{"formula": "an N vacancy with added S near the interface of SiO2 on Si3N4", "case": "1.1 Å into the amorphous SiO2 from interface 1", "xc": "TASK", "remark": "one site in one model; shallow levels aren't counted", "equilibrium charge state for E_F = E_VBM of a-Si₃N₄ [e]": 1, "stable charge q with the Fermi energy at the amorphous Si₃N₄ conduction-band edge [e]": -1}